Computed values

hBN with C on B(0,1) N(-1,-1) at (−0.5, −0.5)% strain | ΔSCF with r2SCAN | triplet excitation energy: 1.90 eV